Formula; Space group; System; Theory; Remark; Result; expt.
B4 MgSe; -; ε_biax = +2% in the (0001) plane; PBEsol+D3(BJ); -; static εr 7; -
trigonal NaLiBe₂Sb₂; P3̄m1; -; DFT (PBEsol); -; "density ρ 4.153 g cm⁻³; average nearest-neighbor distance ⟨dNN⟩ 2.629 angstrom; a-axis length 4.133 angstrom; ⟨d⟩ from the Sb site to its 3 NNs 2.478 angstrom"; -
rhombohedral CaIn₂B₂O₇; R32; under 2 GPa pressure; DFT (PBEsol); -; atomic volume 15 A^3/atom; -
cubic ScRhCu₄; F4̄3m; -; SOGGA; -; electronic DOS in a window of about ±0.2 eV centered on the Fermi energy 0.689 states/eV per atom; -
cubic AcSCl; F4̄3m; -; DFT (PBEsol); -; atomic volume 28 A^3/atom; -
hexagonal TiIrGe; P6̄m2; +1.5% uniaxial deformation along [0001], cell otherwise fixed; WC; -; "electronic DOS in a window of about ±0.2 eV centered on the Fermi energy 0.730 states/eV per atom; mean Fermi speed 3.843 10⁵ m/s"; -
rhombohedral Mn₃Fe₅; R32; -; optB88-vdW; doubtful: it includes the strain energy of another functional's geometry; mixing energy relative to Mn and Fe in the Pm3̄n structure 297.3 meV per atom; -
rhombohedral Ba₂CaV₂O₈; R3̄m; -; DFT (PBEsol); -; enthalpy of formation -2.9 eV/atom; -
AlFeB2O6; R-3; -; DFT (r2SCAN); "not the ground state; without LO-TO splitting"; highest phonon wavenumber at q = 0 (without LO–TO splitting) 1243 cm^-1; -
LiNbPtCd; F-43m; -; LC-ωPBE; -; lowest q = 0 optical phonon frequency ν_opt (minus sign if imaginary) 188.1 cm^-1; -
AuAl; P6/mmm; -; DFT (PBEsol); -; lowest q = 0 optical phonon frequency ν_opt (minus sign if imaginary) -69.45 cm^-1; -
stannite Cu2CdGeSe4; I-42m; -; hybrid DFT (HSE06); -; calculated smallest direct gap 0.955 eV; band gap = 1.29 eV (α, stannite type)
Ge3Si7; Imm2; +1% uniaxial strain along [010]; r2SCAN+rVV10; -; atomic volume 21 A^3/atom; -
SrHgIn2Ge; I4mm; -2.4% biaxial strain in the (110) plane, other dimensions held; DFT (r2SCAN); -; "electronic DOS in a window of about ±0.2 eV centered on the Fermi energy 0.281 states/eV per atom; strain-induced change in total energy 10.37 meV per atom; mean in-plane stress (negative in compression) -2.826 GPa"; -
rhombohedral AuGeAs; R3m; -; DFT (PBEsol); doubtful: the gap is so narrow that the bands may be inverted; electron effective mass 0.16 m_e; -
tetragonal Al₄NP₂Bi; P4̄m2; lattice parameters set to Al₄NP₂Sb values; DFT-LDA; without LO-TO splitting; highest phonon wavenumber at q = 0 (without LO–TO splitting) 489 cm^-1; -
rhombohedral CrPbS₂; R3̄m; -; hybrid DFT (HSE06); -; atomic volume 22 A^3/atom; -
α-PbO2-type CaCl₂; -; -; PET-OMAD-S (machine-learned potential); -; "GH 10.06 GPa; VRH Young's modulus 27.15 GPa; relative total energy (Pnnm phase taken as zero) -0.440 meV per atom; Poisson's ratio from the Hill-averaged bulk and shear moduli 0.350; polycrystalline longitudinal sound velocity 4.376 km/s; polycrystalline shear wave velocity 2.102 km/s"; -
NiGe; P4/nmm; -1.5% biaxial strain in the (110) plane; PET-MAD-S 1.6 (machine-learned potential); -; lowest q = 0 optical phonon frequency ν_opt (minus sign if imaginary) 106.2 cm^-1; -
InSbSSe2; P3m1; -; r2SCAN+D3(BJ); -; "a-axis length 3.944 angstrom; unit-cell edge length c 9.401 angstrom; density ρ 5.593 g cm⁻³; average nearest-neighbor distance ⟨dNN⟩ 2.726 angstrom; distance from indium to the closest atom in its first coordination shell 2.648 angstrom; distance from In to its farthest first-shell neighbor 2.823 angstrom"; -
tetragonal Ca₂SrHf₂O₇; I4/mmm; -; DFT (r2SCAN); -; electron effective mass 0.52 m_e; -
Mg3Zn2O5; I4/mmm; -; PET-MAD-S 1.6+D3(BJ) (machine-learned potential); -; atomic volume 9 A^3/atom; -
monoclinic SrMg₃SnN₄; Cm; ε_biax = +0.75% in the (001) plane; SevenNet-0 (machine-learned potential); -; "strain-induced change in total energy 0.774 meV per atom; mean in-plane stress (negative in compression) 1.107 GPa"; -
orthorhombic YCoIn₂; Cmcm; -; hybrid DFT (HSE06); -; atomic volume 20 A^3/atom; -
orthorhombic Cs₂VI₃F; Immm; uniaxial [010] strain of +2%; MS1; -; magnetization M 0.4 μB/atom; -
tetragonal MnFePt₂; I4̄m2; -; DFT (r2SCAN); -; atomic volume 14 A^3/atom; -
trigonal Ti₂NiAl₃; P3m1; -; PET-OMat-S (machine-learned potential); -; "GH 37.84 GPa; VRH Young's modulus 100.7 GPa; elastic constant C11 137.4 GPa; elastic constant C12 76.56 GPa; elastic constant C13 64.97 GPa; elastic constant C33 218.9 GPa"; -
rhombohedral Sr₃VPO₈; R3m; -; r2SCAN+D3(BJ)-ATM; -; directionally averaged hole effective mass (harmonic mean) 2.471 m_e; -
orthorhombic VMoN₂; Pnnm; -; OFR2; doubtful: it includes the strain energy of another functional's geometry; enthalpy of formation -1.0 eV/atom; -
Ge8SiC; Imm2; -3.6% biaxial strain in the (001) plane; r2SCAN+D3(BJ)-ATM; -; electronic DOS in a window of about ±0.2 eV centered on the Fermi energy 0.061 states/eV per atom; -
monoclinic Mg₂CdTe₃; Cc; -; DFT-LDA; -; enthalpy of formation -0.6 eV/atom; -
orthorhombic Ru₂CuAl₃; Cmmm; under 7.5 GPa pressure; DFT (r2SCAN); without LO-TO splitting; highest phonon wavenumber at q = 0 (without LO–TO splitting) 417 cm^-1; -